1. clean Cu(111), ordered monolayer of the phosphonic acid C4H11O3P (R-PO(OH)2 → RPO3H* + ½ H2, R = butyl), 2-molecule cell, 5.21 molecules/nm²: optB88-vdW on rev-vdW-DF2 geometries (remark: not checked against measurements) reaction energy per molecule relative to the uncoated surface and gas-phase molecules (negative = favorable) -1.83 eV